Computed values

non-crystalline AlOF, reaction Al(hfac)2* + F* → Al vacancy + AlF(hfac)2(g) at a top Al atom (originally bonded to 4 F and 2 O), after surface restructuring, in a cell of 1.39 nm²; RPBE//r2SCAN+rVV10 (remark: not checked against measurements; a state may be metastable; one site of one small amorphous model); E_des of the etch product: 0.09 eV
clean CaO(100), reaction Ca(Me2amd)2* + 2 H* (on O) → Ca vacancy holding 2 H + Ca(Me2amd)2(g) (Me2amd = N,N'-dimethylacetamidinate) at a top Ca atom (originally bonded to 5 O), surface unit cell of 1.37 nm²; r2SCAN+rVV10 (remark: not checked against measurements; a state may be metastable); E_des of the etch product: 3.88 eV
fluorine-passivated β-Ga₂O₃(010) with 11.6 fluorine atoms per nm², reaction GaCl* + 2 F* → Ga vacancy + GaF2Cl(g) at a top Ga atom (originally bonded to 3 F and 2 O), surface unit cell of 1.37 nm²; RPBE//r2SCAN+rVV10 (remark: not checked against measurements; the surface is metastable, as it has a lower form); E_des of the etch product: 2.03 eV
fluorinated monoclinic HfO2(-111), with 18.3 F per nm², reaction Hf(dmae)* + 3 F* → Hf vacancy + HfF3(dmae)(g) (dmae = 2-dimethylaminoethoxide) at a top Hf atom (originally bonded to already come out onto the surface, 6.3 Å from its site, and has 6 F), in a rebuilt form of the surface, 1.31 nm² cell; rev-vdW-DF2//r2SCAN+rVV10 (remark: not checked against measurements; the surface has many rebuilt forms, and lower ones may exist; the surface is metastable, as it has a lower form); E_des of the etch product: 2.47 eV
(010)-oriented YF₃ surface, reaction Y(OCH3)* + 2 F* → Y vacancy + YF2(OCH3)(g) at a top Y atom (originally bonded to 8 F), surface unit cell of 1.66 nm²; r2SCAN+rVV10 (remark: not checked against measurements); E_des of the etch product: 6.61 eV
(100)-oriented HfF₄ surface, reaction Hf(C2H5)3* + F* → Hf vacancy + HfF(C2H5)3(g) at a top Hf atom (originally bonded to 6 F), surface unit cell of 1.52 nm²; HSE06-D3(BJ)//r2SCAN+rVV10 (remark: not checked against measurements); E_des of the etch product: 2.61 eV
(001)-oriented CuCl₂ surface, reaction Cu(CH3CN)2* + 2 Cl* → Cu vacancy + CuCl2(CH3CN)2(g) at a top Cu atom (originally bonded to 4 Cl), surface unit cell of 1.67 nm²; HSE06-D3(BJ)//r2SCAN+rVV10 (remark: not checked against measurements; a lower magnetic state may exist; a state may be metastable; its electronic state is in doubt); E_des of the etch product: 2.64 eV
surface-fluorinated wurtzite ZnO(101̄0), θ(F) = 11.9 nm⁻², reaction Zn(PEt3)2* + 2 F* → Zn vacancy + ZnF2(PEt3)2(g) at a top Zn atom (originally bonded to 4 F and 1 O), surface unit cell of 1.34 nm²; RPBE//r2SCAN+rVV10 (remark: not checked against measurements; a state may be metastable; crowded by its periodic images; the surface is metastable, as it has a lower form); E_des of the etch product: 0.16 eV
fluorinated bixbyite Y₂O₃(111) with 3.1 F/nm², reaction YCl2* + F* → Y vacancy + YFCl2(g) at a top Y atom (originally bonded to 3 O and 3 F), surface unit cell of 1.94 nm²; RPBE//r2SCAN+rVV10 (remark: not checked against measurements; a state may be metastable); E_des of the etch product: 5.82 eV
amorphous Al₂O₃ with 7.2×10¹⁴ F atoms/cm², reaction Al(hfac)2* + F* → Al vacancy + AlF(hfac)2(g) at a top Al atom (originally bonded to 2 O and 2 F), surface unit cell of 1.11 nm²; HSE06-D3(BJ)//r2SCAN+rVV10 (remark: not checked against measurements; a state may be metastable; crowded by its periodic images; one patch of a glass that a learned potential made; the surface is metastable, as it has a lower form); E_des of the etch product: 2.71 eV
adatom on Cu(111), reaction Cu(HCOO)* → Cu(HCOO)(g) at the added Cu atom (originally bonded to 3 Cu), surface unit cell of 1.37 nm²; rev-vdW-DF2//r2SCAN+rVV10 (remark: not checked against measurements); E_des of the etch product: 2.84 eV
(100)-oriented LiF surface, reaction Li(acac)* → Li vacancy + Li(acac)(g) at a top Li atom (originally bonded to 5 F), surface unit cell of 1.18 nm²; ωB97M-V//r2SCAN+rVV10 (remark: not checked against measurements); E_des of the etch product: 2.38 eV
(101̄4)-oriented NiCl₂ surface, reaction Ni(CO)2* + 2 Cl* → Ni vacancy + NiCl2(CO)2(g) at a top Ni atom (originally bonded to 5 Cl), surface unit cell of 1.44 nm²; rev-vdW-DF2//r2SCAN+rVV10 (remark: not checked against measurements); E_des of the etch product: 1.14 eV
HfF4(100), reaction Hf(hfac)* + 3 F* → Hf vacancy + HfF3(hfac)(g) at a top Hf atom (originally bonded to 6 F), 1.52 nm² cell; HSE06-D3(BJ)//r2SCAN+rVV10 (remark: not checked against measurements); E_des of the etch product: 3.79 eV
bare bixbyite In2O3(111), reaction InCl3(NH3)2* + 3 H* (on O) → In vacancy holding 3 H + InCl3(NH3)2(g) at a top In atom (originally bonded to 5 O), 1.78 nm² cell; ωB97M-V//r2SCAN+rVV10 (remark: not checked against measurements); E_des of the etch product: 3.29 eV
fivefold-coordinated site on GaF₃(011̄2), reaction Ga(acac)2* + F* → Ga vacancy + GaF(acac)2(g) at a top Ga atom (originally bonded to 5 F), surface unit cell of 2.01 nm²; ωB97M-V//r2SCAN+rVV10 (remark: not checked against measurements; a state may be metastable); E_des of the etch product: 4.76 eV